Computed values

NiSr6Ba2 (Fm-3m, No. 225) | r2SCAN+rVV10 | calculated density: 3.12 g/cm3 | signed distance to the hull of all other phases (positive above): 37 meV per atom | cohesive energy: 2.32 eV/atom | DOS(EF): 0.68 per eV per atom
Ca4AsCl5 (C2/m, No. 12) | r2SCAN meta-GGA | calculated density: 2.43 g/cm3 | signed distance to the hull of all other phases (positive above): 16 meV per atom | cohesive energy: 4.20 eV/atom
1T-palladium ditelluride, spin polarisation off | r2SCAN+rVV10 | calculated density: 8.18 g/cm3 | cohesive energy: 3.50 eV/atom | DOS(EF): 0.473 per eV per atom [lab value: PdTe2 (CdI2 type, P-3m1): density 8.29 g/cm³ (polycrystal)]
Cr4AlTe8 (F-43m, No. 216) | r2SCAN meta-GGA | calculated density: 5.75 g/cm3 | signed distance to the hull of all other phases (positive above): 13 meV per atom | cohesive energy: 3.20 eV/atom | DOS(EF): 0.40 per eV per atom
W2TiO8 (C2/m, No. 12) | optB86b-vdW | calculated density: 5.97 g/cm3 | signed distance to the hull of all other phases (positive above): 70 meV per atom
Zn35MoO36 (P3m1) | r2SCAN meta-GGA | calculated density: 5.71 g/cm3 | signed distance to the hull of all other phases (positive above): 41 meV per atom | cohesive energy: 3.81 eV/atom | DOS(EF): 0.04 per eV per atom
Al5Ni2Zr (I4/mmm, No. 139) | r2SCAN meta-GGA | calculated density: 4.94 g/cm3 | signed distance to the hull of all other phases (positive above): 4 meV per atom | cohesive energy: 4.74 eV/atom | DOS(EF): 0.29 per eV per atom
TaSc3O7 (Amm2, No. 38) | r2SCAN meta-GGA | calculated density: 5.57 g/cm3 | signed distance to the hull of all other phases (positive above): 136 meV per atom | cohesive energy: 7.15 eV/atom
Ga31CuSb8As24 (R3m, No. 160) | r2SCAN+rVV10 | calculated density: 5.44 g/cm3 | signed distance to the hull of all other phases (positive above): 47 meV per atom | cohesive energy: 3.36 eV/atom | DOS(EF): 0.13 per eV per atom
Ti7ScLa24O48 (Cm, No. 8) | r2SCAN+U | calculated density: 5.76 g/cm3 | signed distance to the hull of all other phases (positive above): 73 meV per atom
ZnCu2GeTe3S (Cm, No. 8) | r2SCAN meta-GGA | calculated density: 5.69 g/cm3 | cohesive energy: 3.15 eV/atom
PdPrSb (P6_3/mmc, No. 194) | GGA-PBEsol | calculated density: 8.53 g/cm3 | signed distance to the hull of all other phases (positive above): 14 meV per atom | DOS(EF): 0.41 per eV per atom
Al3Y5 (P6_3/mcm, No. 193) | r2SCAN meta-GGA | calculated density: 3.96 g/cm3 | signed distance to the hull of all other phases (positive above): 43 meV per atom | cohesive energy: 4.26 eV/atom | DOS(EF): 1.00 per eV per atom
Ni9Ti2Zr (R-3m, No. 166) | r2SCAN meta-GGA | calculated density: 8.34 g/cm3 | signed distance to the hull of all other phases (positive above): 21 meV per atom | cohesive energy: 5.18 eV/atom | DOS(EF): 0.23 per eV per atom
Zr2Se3S3 (Pm, No. 6) | r2SCAN+D4 | calculated density: 4.72 g/cm3 | signed distance to the hull of all other phases (positive above): 4 meV per atom
Ni3NaO4 (P-1, No. 2) | r2SCAN meta-GGA | calculated density: 5.90 g/cm3 | signed distance to the hull of all other phases (positive above): 30 meV per atom | cohesive energy: 4.55 eV/atom | DOS(EF): 0.29 per eV per atom